DFT results

At the PBEsol level, RbFePBr in Cc (remark: doubtful) shows a DOS near E_F (about ±0.2 eV) of 0.644 states/eV per atom.